Computed values

BaCu2SiSeS3 (space group P1, no. 1); DFT (r2SCAN) (remark: signs depend on the cell's orientation); d21 coefficient: 4.9 pC/N; d22 coefficient: -1.8 pC/N; d23 coefficient: 0.3 pC/N; d24 coefficient: -20.5 pC/N; d25 coefficient: 26.6 pC/N; d26 coefficient: -2.5 pC/N
chalcopyrite-type ZnSiP2; DFT (r2SCAN) (remark: signs depend on the cell's orientation); d14 coefficient: -0.2 pC/N; d36 coefficient: -1.3 pC/N
PbB5O7F3 (space group Cmc21); DFT (r2SCAN) (remark: signs depend on the cell's orientation); d15 coefficient: -1.0 pC/N; d24 coefficient: -0.9 pC/N; d31 coefficient: -1.8 pC/N; d32 coefficient: 1.0 pC/N; d33 coefficient: 9.2 pC/N
SrGeOSe2 (space group P212121, no. 19); DFT (r2SCAN) (remark: signs depend on the cell's orientation); d14 coefficient: -8.2 pC/N; d25 coefficient: 0.3 pC/N; d36 coefficient: -11.2 pC/N
BaDyFe4O7 (space group P1, no. 1); r2SCAN+U and HSE06 (remark: signs depend on the cell's orientation); d11 coefficient: -9.3 pC/N; d12 coefficient: 0.6 pC/N; d13 coefficient: 9.0 pC/N; d14 coefficient: -17.3 pC/N; d15 coefficient: 13.4 pC/N; d16 coefficient: -4.7 pC/N
BiTeO4 (space group Cc, no. 9); DFT (r2SCAN) (remark: signs depend on the cell's orientation); d11 coefficient: 31.8 pC/N; d12 coefficient: 23.1 pC/N; d13 coefficient: -56.1 pC/N; d15 coefficient: -3.7 pC/N; d24 coefficient: 11.2 pC/N; d26 coefficient: 1.5 pC/N
MnCrNbO6 (space group P42nm, no. 102); r2SCAN+U and HSE06 (remark: signs depend on the cell's orientation); d15 coefficient: -3.9 pC/N; d31 coefficient: -0.5 pC/N; d33 coefficient: 0.8 pC/N
NiTaO4 (space group I41md); r2SCAN+U and HSE06 (remark: signs depend on the cell's orientation); d15 coefficient: 3.1 pC/N; d31 coefficient: 0.4 pC/N; d33 coefficient: 4.0 pC/N
Ag2In2TeS3 (space group C2, no. 5); r2SCAN+rVV10 and r2SCAN (remark: signs depend on the cell's orientation); d14 coefficient: 1.0 pC/N; d16 coefficient: -11.7 pC/N; d21 coefficient: -6.8 pC/N; d22 coefficient: -1.9 pC/N; d23 coefficient: 7.0 pC/N; d25 coefficient: 6.0 pC/N
AlPO4 (space group P21); DFT (r2SCAN) (remark: signs depend on the cell's orientation); d34 coefficient: 4.4 pC/N; d36 coefficient: 5.8 pC/N
YCrO4 (space group I4122, no. 98); r2SCAN+U and HSE06 (remark: signs depend on the cell's orientation); d14 coefficient: -2.7 pC/N
Ba5Fe4S11 (space group Pmn21, no. 31); r2SCAN+rVV10 and HSE06 (remark: signs depend on the cell's orientation); d15 coefficient: 7.3 pC/N; d24 coefficient: 3.0 pC/N; d31 coefficient: 2.5 pC/N; d32 coefficient: -3.0 pC/N; d33 coefficient: 0.7 pC/N
Y5AgSe8 (space group F-43m, no. 216); r2SCAN+rVV10 and r2SCAN (remark: signs depend on the cell's orientation); d14 coefficient: 0.9 pC/N
LiH2PO4 (space group Pna21, no. 33); DFT (r2SCAN) (remark: signs depend on the cell's orientation); d15 coefficient: 0.5 pC/N; d24 coefficient: 7.6 pC/N; d31 coefficient: 0.5 pC/N; d32 coefficient: 0.7 pC/N; d33 coefficient: 3.7 pC/N
Ba8Bi4O17 (space group P1, no. 1); DFT (r2SCAN) (remark: signs depend on the cell's orientation); d21 coefficient: -1.0 pC/N; d22 coefficient: 0.9 pC/N; d23 coefficient: -0.2 pC/N; d24 coefficient: -0.8 pC/N; d25 coefficient: -2.5 pC/N; d26 coefficient: 5.8 pC/N
Cd8Te7Se (space group F-43m); r2SCAN+rVV10 and r2SCAN (remark: signs depend on the cell's orientation); d14 coefficient: -5.1 pC/N
Ag2ZnSiTe4 (space group I-42m, no. 121); r2SCAN+rVV10 and r2SCAN (remark: signs depend on the cell's orientation); d14 coefficient: -1.1 pC/N; d36 coefficient: -1.8 pC/N
AgGaSeS (space group Cc, no. 9); DFT (r2SCAN) (remark: signs depend on the cell's orientation); d31 coefficient: -0.1 pC/N; d32 coefficient: 0.3 pC/N; d33 coefficient: 0.7 pC/N; d35 coefficient: 3.5 pC/N
Ag2SiTe2Se (space group Cmc21, no. 36); r2SCAN+rVV10 and r2SCAN (remark: signs depend on the cell's orientation); d15 coefficient: -9.0 pC/N; d24 coefficient: -5.5 pC/N; d31 coefficient: 2.7 pC/N; d32 coefficient: -2.6 pC/N; d33 coefficient: -2.5 pC/N